Computed values

- NpCl₂F (Cm, monoclinic): r²SCAN+rVV10 V/N 23 Å³/atom
- Li₃FeIrO₅ (P1̄, triclinic): r²SCAN+U V/N 9 Å³/atom
- Cs3Na3MgI8 (R-3m): r²SCAN+rVV10 V/N 44 Å³/atom
- La₆CuTe₂ (P6̄2m, hexagonal): r²SCAN+rVV10 V/N 31 Å³/atom
- Gd₄CoAt₅ (P1̄, triclinic): r²SCAN+rVV10 V/N 36 Å³/atom
- NpP₂S₆ (P4₂/m, tetragonal): r²SCAN+rVV10 V/N 25 Å³/atom
- Ba2AlGe3 (Fmmm): DFT (r2SCAN) V/N 28 Å³/atom
- VCrGeC (P-3m1): DFT (r2SCAN) V/N 12 Å³/atom
- Tl₂PbGe₂S₆ (C2/c, monoclinic): r²SCAN+rVV10 V/N 26 Å³/atom
- Cu₈Au₄Ga (Pmm2, orthorhombic): DFT (r2SCAN) V/N 14 Å³/atom
- Ba₂CoN₂ (I4/mmm, tetragonal): DFT (r2SCAN) V/N 22 Å³/atom
- Na₂MnIr₂S₆ (C2/m, monoclinic): DFT (r2SCAN) V/N 19 Å³/atom
- Ba3HoPu2O9 (P-3m1): DFT (r2SCAN) V/N 17 Å³/atom
- KAsP₂S₆ (P2₁, monoclinic): r²SCAN+rVV10 V/N 24 Å³/atom
- Ac₃Cu₂CoO₉ (P3̄m1, trigonal): r²SCAN+U V/N 12 Å³/atom
- C₉H₁₃NO₅ (P1̄, triclinic): r²SCAN+rVV10 V/N 9 Å³/atom
- Na2Co(CO3)(SO4) (P21): r²SCAN+U V/N 13 Å³/atom
- Pd₂Ag₅Au₅ (C2/m, monoclinic): DFT (r2SCAN) V/N 17 Å³/atom
- YCu₃Si₂ (C2/m, monoclinic): DFT (r2SCAN) V/N 15 Å³/atom
- Hf₂IrPd (C2/m, monoclinic): DFT (r2SCAN) V/N 18 Å³/atom
- Rh₃CuAl₂ (P4/mmm, tetragonal): DFT (r2SCAN) V/N 13 Å³/atom
- CaNi₅Ge₂ (Immm, orthorhombic): DFT (r2SCAN) V/N 14 Å³/atom
- Ca₂Cu₄As₃P (P4̄m2, tetragonal): DFT (r2SCAN) V/N 17 Å³/atom
- Fe3Rh4Sn (P4/mmm): DFT (r2SCAN) V/N 14 Å³/atom